Calculations on InBGaAl2P5 (R3m) with DFT-PBEsol yield a mixing enthalpy with respect to R3m In2GaAl2P5 and R3m B2GaAl2P5 of 61.75 meV per atom.